DFT results

InAsP (81.25% P)/InGaAs (25% In) heterostructure, pseudomorphic on InP(001) / HSE06 + spin-orbit coupling / electron barrier from the first layer into the second -0.160 eV / hole barrier from the first layer into the second -0.398 eV / theoretical first layer's gap 1.17 eV / theoretical second layer's gap 0.609 eV
InGaAs (6.25% In)/Al<sub>0.4375</sub>Ga<sub>0.5625</sub>As<sub>0.8125</sub>Sb<sub>0.1875</sub> heterostructure, pseudomorphic on GaAs(001) / HSE06 + spin-orbit coupling / electron barrier from the first layer into the second 0.394 eV / hole barrier from the first layer into the second -0.0399 eV / theoretical first layer's gap 1.19 eV / theoretical second layer's gap 1.55 eV
Ge/SiGe (3.125% Ge) heterostructure, pseudomorphic on Si<sub>0.25</sub>Ge<sub>0.75</sub>(001) / HSE06 + spin-orbit coupling / electron barrier from the first layer into the second -0.707 eV / hole barrier from the first layer into the second 0.632 eV / theoretical first layer's gap 0.704 eV / theoretical second layer's gap 0.629 eV
SrSn<sub>0.25</sub>Ti<sub>0.75</sub>O<sub>3</sub>/LaAlO<sub>3</sub> heterostructure, pseudomorphic on La<sub>0.5</sub>Y<sub>0.5</sub>Al<sub>0.5</sub>Sc<sub>0.5</sub>O<sub>3</sub>(001) / a dielectric-dependent hybrid + spin-orbit coupling (remark: this method failed a lab check: barrier for electrons) / electron barrier from the first layer into the second 1.69 eV
AlGaSb (81.25% Al)/GaSb heterostructure, pseudomorphic on GaSb(001) / HSE06 + spin-orbit coupling / electron barrier from the first layer into the second -0.421 eV / hole barrier from the first layer into the second -0.361 eV / theoretical first layer's gap 1.37 eV / theoretical second layer's gap 0.589 eV
Ge/In0.0625Al0.9375As0.75P0.125Sb0.125 on GaAs(110) / HSE06 + spin-orbit coupling (remark: this method failed a lab check: barrier for electrons) / electron barrier from the first layer into the second -0.0599 eV
In<sub>0.0625</sub>Al<sub>0.625</sub>Ga<sub>0.3125</sub>As/AlGaAs (56.25% Al) heterostructure, pseudomorphic on GaAs(001) / HSE06 + spin-orbit coupling / electron barrier from the first layer into the second 0.0553 eV / hole barrier from the first layer into the second -0.00185 eV / theoretical first layer's gap 1.90 eV / theoretical second layer's gap 1.96 eV
Cd0.3125Mg0.6875Se/Hg0.5625Zn0.25Mg0.1875S on MgS0.3125Se0.6875(001) / HSE06 + spin-orbit coupling / electron barrier from the first layer into the second -1.02 eV / hole barrier from the first layer into the second -0.187 eV / theoretical first layer's gap 2.69 eV / theoretical second layer's gap 1.48 eV
β-AlIn0.25Ga0.75O3/β-Ga2O3 on β-AlIn0.25Ga0.75O3(001) / a dielectric-dependent hybrid + spin-orbit coupling / electron barrier from the first layer into the second -0.517 eV / theoretical first layer's gap 5.75 eV / theoretical second layer's gap 5.10 eV
K<sub>0.5</sub>Na<sub>0.5</sub>TaO<sub>3</sub>/Ba<sub>0.5</sub>Pb<sub>0.5</sub>TiO<sub>3</sub> heterostructure, pseudomorphic on LSAT(001) / a dielectric-dependent hybrid + spin-orbit coupling (remark: this method failed a lab check: barrier for electrons) / electron barrier from the first layer into the second -0.275 eV
BaSn<sub>0.25</sub>Ti<sub>0.75</sub>O<sub>3</sub>/K<sub>0.5</sub>Na<sub>0.5</sub>TaO<sub>3</sub> heterostructure, pseudomorphic on BaSn<sub>0.25</sub>Ti<sub>0.75</sub>O<sub>3</sub>(001) / a dielectric-dependent hybrid + spin-orbit coupling (remark: this method failed a lab check: barrier for electrons) / electron barrier from the first layer into the second 0.301 eV
InGaAs (25% In)/In<sub>0.375</sub>Al<sub>0.4375</sub>Ga<sub>0.1875</sub>As heterostructure, pseudomorphic on In<sub>0.25</sub>Al<sub>0.75</sub>As(001) / HSE06 + spin-orbit coupling / electron barrier from the first layer into the second 0.356 eV / hole barrier from the first layer into the second 0.209 eV / theoretical first layer's gap 0.860 eV / theoretical second layer's gap 1.43 eV
MgS/Zn0.625Cd0.375Se on Zn0.875Mg0.125Se(110) / HSE06 + spin-orbit coupling / electron barrier from the first layer into the second -0.969 eV / hole barrier from the first layer into the second -1.67 eV / theoretical first layer's gap 4.47 eV / theoretical second layer's gap 1.83 eV
SiGe (40.625% Ge)/Si heterostructure, pseudomorphic on Si(001) / HSE06 + spin-orbit coupling / electron barrier from the first layer into the second -0.137 eV / hole barrier from the first layer into the second 0.429 eV / theoretical first layer's gap 0.831 eV / theoretical second layer's gap 1.12 eV
Zn<sub>0.3125</sub>Cd<sub>0.6875</sub>Se<sub>0.6875</sub>Te<sub>0.3125</sub>/HgCdSe (50% Hg) heterostructure, pseudomorphic on GaSb(001) / HSE06 + spin-orbit coupling / electron barrier from the first layer into the second -0.871 eV / hole barrier from the first layer into the second 0.0988 eV / theoretical first layer's gap 1.28 eV / theoretical second layer's gap 0.511 eV
InAs/In<sub>0.8125</sub>Ga<sub>0.1875</sub>As<sub>0.25</sub>P<sub>0.75</sub> heterostructure, pseudomorphic on InP(001) / HSE06 + spin-orbit coupling / electron barrier from the first layer into the second 0.388 eV / hole barrier from the first layer into the second 0.442 eV / theoretical first layer's gap 0.319 eV / theoretical second layer's gap 1.15 eV